Simulation summary

## bare monoclinic ZrO2(-111), surface Zr atom (bonded to 6 O, and to F of the adsorbate; 0.9 Å below the adsorbate-free surface's top heavy atom; one of 2 alike) beside intact adsorbed octafluorocyclobutane, coverage 0.75 per nm²
PBEsol ΔSCF on r2SCAN+rVV10 geometries results
remark: its lab check passed, but had no case like this; its calibration, in a metal, may not carry over; less sure for a transition metal in a compound
Zr 3d5/2 core-level binding energy (CLBE, from the surface's pre-adsorption vacuum level, aligned to one measured peak): 186.39 eV